1. reactant complex of the gas-phase ligand exchange Ni(tmeda)Cl2 + SiH2I2 → Ni(tmeda)ClI + SiH2ClI, triplet; tmeda: tetramethylethylenediamine: ωB97X-V total Hirshfeld charge on the first reactant's atoms 0.03 e, net spin population on the first reactant's atoms 1.98